Computed values

Calculations on Mn2O7Sm2 (Fd-3m) with r2SCAN+U (remark: 4f moments left out) yield a net magnetization of 0.55 Bohr magnetons per atom. Calculations on Ba3MgO9TiW (P63mc) with HSE06 yield a net magnetization of 0.00 Bohr magnetons per atom. Calculations on Al7Be (Fm-3m) with r2SCAN yield a net magnetization of 0.00 Bohr magnetons per atom. With r2SCAN+rVV10, we obtain for Bi2RuTe4 (R-3m) a net magnetization of 0.00 Bohr magnetons per atom. With r2SCAN, we obtain for O13Si2W3 (R-3) a net magnetization of 0.00 Bohr magnetons per atom. Calculations on KAgV2Te2O12 (Cc) with r2SCAN+U yield a net magnetization of 0.00 Bohr magnetons per atom. Calculations on B2Co2La (I4/mmm) with revTPSS yield a net magnetization of 0.00 Bohr magnetons per atom. Calculations on Gd2Ti2O7 (Fd-3m) with r2SCAN yield a net magnetization of 0.00 Bohr magnetons per atom. Calculations on N2WZn (R3m) with HSE06 yield a net magnetization of 0.00 Bohr magnetons per atom. With r2SCAN, we obtain for Ge8RuY4 (P-1) a net magnetization of 0.00 Bohr magnetons per atom. With r2SCAN, we obtain for Pb2HfTiO6 (Pc) a net magnetization of 0.00 Bohr magnetons per atom. With r2SCAN+rVV10, we obtain for SbTe6Y3 (C2/m) a net magnetization of 0.00 Bohr magnetons per atom.